Simulation summary

Crystal & Symmetry & Functional & Remark & Result \\
\hline
Zn$_{3}$CuLa$_{2}$ & Pmm2, orthorhombic & r²SCAN & metallic, and in good metals electrons carry most of the heat & bulk over shear modulus 3.44; longitudinal sound speed 3.49 km/s; transverse sound speed 1.60 km/s; mean sound speed 1.80 km/s; Debye temperature 191 K; minimum lattice thermal conductivity 0.47 W/(m K) \\
Ca2CuZn5 & Cmcm & r²SCAN & - & unscreened plasma energy of free electrons 4.54 eV; least unscreened plasma energy over polarisations 3.73 eV; lowest plasmon 10.99 eV; plasmonic quality −ε1/ε2 at 633 nm 1.3; sunlight absorbed by an opaque piece 24 %; daylight through a 10 nm film 30 % \\
CaZnIn4 & Cmcm & r²SCAN & - & reflectance (450 nm) 74 %; reflectance (550 nm) 74 %; reflectance (633 nm) 76 %; reflectance (650 nm) 76 % \\
Ca2SiS4 & Fddd & r²SCAN & - & nearest neighbours (Si–S) 2.13 Å; nearest neighbours (Ca–S) 2.81 Å \\